Compound	Symmetry	Functional	Formation energy [eV/atom]
tetragonal HfZr4Zn	P4/mmm	PET-OMat-S (machine-learned potential)	-0.07
orthorhombic Tl2Ni3Se4	Fmmm	r²SCAN	-0.39
monoclinic Cr3FeCo4	P2/m	PET-OMat-S (machine-learned potential)	0.04
Nb2GaC	R3m	r²SCAN	-0.63